Simulation summary

- RbLuO2(0001) (R-3m) on top of CuInSe2(101) (I-42d): r2SCAN+rVV10 with HSE06 band edges barrier height for holes going from RbLuO2 to CuInSe2 0.0646 eV, barrier height for electrons going from CuInSe2 to RbLuO2 4.49 eV